DFT (PBEsol) predicts that Zn3GaPAs2 [P-6m2] (on the lattice of Zn3InPAs2) has a density of states within about 0.2 eV of the Fermi level of 0.531 states/eV per atom.
DFT (r2SCAN) predicts that SrCa3Fe2O6 [Cm] has a largest spin moment on one atom of 3.540 μB.
LDA+U gives Li2FeO3 [No. 36] (+2% biaxial strain in the (100) plane) a net moment of 0.00 μB per atom.
DFT (r2SCAN) predicts that Cs2Li3CoO4 [No. 72] has a largest spin moment on one atom of 2.880 μB.
HSE06@PBE gives schuetteite (Hg3SO6) [No. 152] (-1.2% biaxial strain in the (0001) plane) a computed smallest direct gap of 2.361 eV.
hybrid DFT (HSE06) predicts that ZrTiI8 [No. 3] has a computed band gap of 1.90 eV.
DFT (PBE) predicts that SnGeBi4Te8 [C2/m] (-0.75% biaxial strain in the (001) plane) has a lattice constant a of 27.09 Å, a lattice constant b of 4.376 Å, a lattice constant c of 7.716 Å, a density of 7.476 g/cm³, a mean distance to the nearest neighbour of 3.060 Å and a shortest distance from Te to its first shell of neighbours of 3.008 Å.
hybrid DFT (HSE06) gives Si3GeC2 [No. 9] (+2.4% biaxial strain in the (001) plane) a computed smallest direct gap of 0.916 eV.
revTPSS predicts that Pb4SnSeTe4 [No. 160] has a computed band gap of 0.53 eV.
DFT (PBEsol) predicts that Cd4S3Se [Pmm2] has a volume of 25.6 Å³ per atom.
DFT (PBEsol) gives YTi3N4 [Pm-3m] (remark: doubtful: it includes the strain energy of another functional's geometry) an energy of formation of -1.93 eV per atom.
DFT (r2SCAN) predicts that Zr3TiO8 [No. 121] (+1.5% biaxial strain in the (001) plane) has an energy relative to the unstrained cell of 7.845 meV/atom and a mean in-plane stress, positive in tension of 7.418 GPa.
DFT (r2SCAN) gives TaWAl [No. 187] a density of states at the Fermi level of 0.536 states/eV per atom and a mean Fermi velocity of 5.039 10⁵ m/s.
DFT (PBEsol) predicts that Y2ScAlO6 [No. 187] (+0.5% biaxial strain in the (0001) plane) has a strain normal to the (0001) plane of -0.504 %.
DFT (PBE) predicts that RuFe2Pt [P4/mmm] has a density of states within about 0.4 eV of the Fermi level of 0.979 states/eV per atom and a largest spin moment on one atom of 2.580 μB.
PET-OMAD-S (machine-learned potential) predicts that Sc2InAlN4 [P2/m] has a volume of 10.8 Å³ per atom.